DFT results

Compound	Space group	Case	Method	Remark	Result
Cd3IrO6	Ia-3	-	HSE	-	calculated band gap 1.55 eV
Cu2(BO3)(NO3)	C2	-	a test of r²SCAN+U's magnetic order (no splitting calculated)	not an altermagnet	mean altermagnetic splitting in HSE06 0.000 eV
Ge2S3	R-3	-	r²SCAN+rVV10	-	energy of formation -0.35 eV per atom
NbMoSn2	Pmm2	-	r²SCAN	-	energy of formation 0.02 eV per atom
Mg5SiP2	P6_3/mmc	-	r²SCAN+rVV10	-	density 2.08 g/cm³; energy above competing phases 228 meV/atom; cohesive energy 2.98 eV/atom
CaPt3P2F2	C2/m	-	r²SCAN	-	energy of formation -1.72 eV per atom
Nb3O	R-3c	(10-10) surface	r²SCAN	-	work function 3.55 eV
TiSi3	Pmma	-	r²SCAN	-	energy of formation -0.35 eV per atom
Hf4TiC5	I4/m	-	r²SCAN	-	bulk modulus 246 GPa
K3AsSe2S2 (010) surface	Pnma	-	r²SCAN	-	ionization potential 4.43 eV
ScMgAg	P-62m	-	r²SCAN	-	density 4.73 g/cm³; cohesive energy 3.05 eV/atom; states at Fermi level 0.835 per eV per atom
Li4CaSeI4	I4/mmm	-	r²SCAN	-	density 3.95 g/cm³; energy above competing phases 36 meV/atom; cohesive energy 3.14 eV/atom
CaCu3Os4O12	Im-3	-	r²SCAN+U	-	largest atomic moment 0.91 μB; magnetisation 0.00 T; size of the spin polarisation at Fermi level 0.00 %; lead of parallel spins over the best other order -6 meV per magnetic atom
LaNbF7	Pmmm	-	r²SCAN+rVV10	the magnetic order is undecided	largest atomic moment 0.49 μB; magnetisation 0.08 T; size of the spin polarisation at Fermi level 100 %; lead of parallel spins over the best other order 0.0 meV per magnetic atom
Bi17W3O33	P1	-	r²SCAN+U	-	calculated least direct gap 1.41 eV
CuNiCoFeO4	Pm	-	r²SCAN+U	-	calculated band gap 0.85 eV
InGe2As	I-42d	-	r²SCAN	-	density 5.33 g/cm³; energy above competing phases 227 meV/atom; cohesive energy 3.23 eV/atom; states at Fermi level 0.00 per eV per atom
Sc2Te2Se	P3112	-	r²SCAN+rVV10	-	volume 27.6 Å³ per atom
CrSb2O4	P4_2/mbc	-	r²SCAN	-	largest atomic moment 2.40 μB; magnetisation 0.00 T; size of the spin polarisation at Fermi level 0.00 %; lead of parallel spins over the best other order -39 meV per magnetic atom
MgTi4V7O16	R-3m	-	r²SCAN+U	-	shear modulus 71 GPa; Young's modulus 187 GPa
SrCu6O8	Fm-3m	-	a test of r²SCAN's magnetic order (no splitting calculated)	-	mean altermagnetic splitting in HSE06 0.000 eV
CuAuSe	Pnma	-	r²SCAN+rVV10	-	volume 19.4 Å³ per atom
Ti2WMn2C2	I4/mmm	-	GGA-PBEsol	-	density 8.79 g/cm³; energy above competing phases 70 meV/atom; states at Fermi level 0.59 per eV per atom
LaCoNi4	P6/mmm	-	r²SCAN	-	largest atomic moment 1.72 μB; magnetisation 0.40 T; size of the spin polarisation at Fermi level 67 %; lead of parallel spins over the best other order 13 meV per magnetic atom